First-principles data

MgV5O12 in C2 (uniaxial [100] strain of -2%) was studied in PBEsol, where its calculated band gap equals 0.00 eV.

Within TASK, Sr2GeS3 in C2/c (constrained to the Sr2SnS3 lattice) is found to have a calculated band gap of 3.28 eV.

Within TASK, KTaO2 in R3m is found to have a calculated band gap of 2.21 eV.

Within LDA, Ta3Ni4 in I4/mmm (uniaxial [100] strain of +1%) is found to have a calculated band gap of 0.00 eV.